MgPtPd2 (space group P4/mmm, no. 123) was studied in PBEsol, where its formation energy equals -0.49 eV per atom. Within PBEsol, In2PbZnCl6 (space group R-3, no. 148) is found to have a formation energy of -0.98 eV per atom. Within LDA, TaSn3S6Se2 (space group Pm, no. 6) (remark: doubtful: it includes the strain energy of another functional's geometry) is found to have a formation energy of -0.70 eV per atom. Fe2Ni7 (space group P-31m, no. 162) was studied in MACE-MPA-0 (machine-learned potential), where its formation energy equals -0.02 eV per atom. NbAs2 (space group C2/m, no. 12) was studied in r2SCAN, where its formation energy equals -0.62 eV per atom. Within LDA, LaLuP2 (space group R-3m, no. 166) (remark: doubtful: it includes the strain energy of another functional's geometry) is found to have a formation energy of -1.54 eV per atom. Within r2SCAN, GaAl5P4As2 (space group Cm, no. 8) is found to have a formation energy of -0.66 eV per atom. KBa2BiO5 (space group Immm, no. 71) was studied in r2SCAN, where its formation energy equals -2.05 eV per atom. Within PBEsol, AgIn3Sb2Se2 (space group P-4m2, no. 115) is found to have a formation energy of -0.19 eV per atom. Within PET-OMat-S (machine-learned potential), Au2SnBi (space group P-6m2) is found to have a formation energy of -0.10 eV per atom. C15 ZrZn2 (space group Fd-3m) was studied in BLYP (remark: doubtful: it includes the strain energy of another functional's geometry), where its formation energy equals -0.30 eV per atom. As measured, it has a formation enthalpy of -148 kJ/mol (298 K). Within LDA, In5C3N (space group P63mc, no. 186) is found to have a formation energy of 0.75 eV per atom.